{"formula": "RhPtGa3", "sg": "Immm", "xc": "r²SCAN", "minimum rhodium–gallium bond distance d_min [Å]": 2.53, "minimum platinum–gallium bond distance d_min [Å]": 2.55}
{"formula": "ordered GaAl2O5", "sg": "No. 58", "xc": "r²SCAN", "band gap Eg neglecting spin-orbit coupling (r2SCAN) [eV]": 4.29}